Computed values

r2SCAN with HSE06 band edges gives a nitrogen dopant on a sulfur site in monoclinic AsCu₄KS₄ (space group P2₁, monoclinic) (lattice site 2a (0.04 0.44 0.6), growth environment most favourable for its incorporation) a formation energy at the VBM for charge state +1 of 3.54 eV, a formation energy at the VBM for charge state 0 of 3.32 eV and a formation energy at the VBM for charge state -1 of 3.47 eV.
r2SCAN with HSE06 band edges gives a chromium dopant on a gallium site in orthorhombic gallium sulfide Ga₂S₃ (space group Imm2, orthorhombic) (in the growth limit that most favours this defect) a formation energy at the VBM for charge state +1 of 1.09 eV, a formation energy at the VBM for charge state 0 of 1.43 eV, a formation energy at the VBM for charge state -1 of 2.79 eV, a formation energy at the VBM for charge state -2 of 5.32 eV and a formation energy at the VBM for charge state -3 of 8.08 eV.